SCAN+rVV10 run on monoclinic iron(III) arsenate (C2, no. 5), Sn-on-Fe substitution, 1-in-4 replacement (remark: doubtful: the moment doesn't fit the electron count, so bands are partly filled on this k-mesh) finished: M_tot per cell = 4.68 μ_B, largest on-site spin moment = 3.951 μ_B
PBEsol run on reidite (zirconium(IV) silicate), vanadium-on-Si substitution, 1-in-4 replacement finished: M_tot per cell = 1 μ_B, largest on-site spin moment = 0.735 μ_B